{"compound": "trigonal Ti6O", "space_group": "P-31m", "system": "+3.6% [0001] uniaxial strain, lateral dimensions fixed", "method": "r²SCAN", "electronic DOS in a window of about ±0.2 eV centered on the Fermi energy [states/eV per atom]": 0.777, "E(ε) − E(0) [meV atom⁻¹]": 16.77, "σ (uniaxial, tension positive) [GPa]": 9.264}
{"compound": "cubic Li2AgSn", "space_group": "F-43m", "method": "HISS", "computed bandgap energy [eV]": 0.00}
{"compound": "trigonal InGa4AlSb6", "space_group": "P3m1", "method": "r²SCAN", "remark": "doubtful: the gap is so narrow that the bands may be inverted", "electron effective mass [m₀]": 0.12}
{"compound": "orthorhombic Ti2WSi6", "space_group": "C222", "method": "WC", "electronic DOS in a window of about ±0.2 eV centered on the Fermi energy [states/eV per atom]": 0.276}
{"compound": "rhombohedral Hf2CSn", "space_group": "R-3m", "method": "GGA-PBEsol", "formation energy [eV per atom]": -0.79}
{"compound": "CoAlGe", "space_group": "P4/nmm", "method": "OFR2", "formation energy [eV per atom]": -0.33}
{"compound": "tetragonal ScBi2O4Br", "space_group": "P4/mmm", "method": "GGA-PBEsol", "bulk modulus [GPa]": 80}
{"compound": "Y3As2Bi", "space_group": "P-3m1", "method": "rev-vdW-DF2", "formation energy [eV per atom]": -1.38}
{"compound": "monoclinic Ag2HgSnS2Te2", "space_group": "C2", "method": "r²SCAN", "volume per atom [Å3/atom]": 28.9}
{"compound": "CsKAg2ZrS4", "space_group": "P2", "method": "GGA-PBEsol", "mean clamped-ion dielectric constant": 4.923, "polarization-averaged long-wavelength refractive index": 2.219}
{"compound": "monoclinic GaAl3P3Sb", "space_group": "Cm", "method": "r²SCANh", "computed bandgap energy [eV]": 1.12}
{"compound": "tetragonal Mo4IrRh3", "space_group": "I4/mmm", "method": "r²SCAN", "electronic DOS in a window of about ±0.4 eV centered on the Fermi energy [states/eV per atom]": 0.580, "frequency of the highest optical mode at Γ in the computed cell [cm⁻¹]": 229.5, "excess enthalpy over a mechanical mixture of P4/mmm MoIr and P4/mmm MoRh [meV atom⁻¹]": -4.053}